First-principles data

lone zirconium adatom on monolayer MoS$_2$
functional: r2SCAN+rVV10
remark: the adatom is metastable, as it's lower once it enters or rearranges the surface
nearest S neighbor distance at the minimum-energy binding site: 2.30 angstrom
vertical adatom height in the most favourable adsorption site, referenced to the clean surface's outermost atom: 1.24 angstrom
Bader charge q in the most favorable site: 1.60 e
size of the adatom's Hirshfeld spin moment at its lowest-energy binding site: 0.00 Bohr magnetons

Cu on 1L 1T-SnS$_2$ (one adsorbed atom)
functional: r2SCAN+rVV10
nearest S neighbor distance at the minimum-energy binding site: 2.23 angstrom
vertical adatom height in the most favourable adsorption site, referenced to the clean surface's outermost atom: 0.10 angstrom
Bader charge q in the most favorable site: 0.46 e
size of the adatom's Hirshfeld spin moment at its lowest-energy binding site: 0.17 Bohr magnetons